TiO₂ in the rutile structure, (100) film at 0% biaxial strain, space group I212121 | PBEsol (remark: not checked against measurements; its symmetry isn't settled; a negative frequency is imaginary) | lowest zone-center optical phonon (24-atom cell, no LO-TO splitting): -9 cm-1 | highest zone-center optical phonon (24-atom cell, no LO-TO splitting): 795 cm-1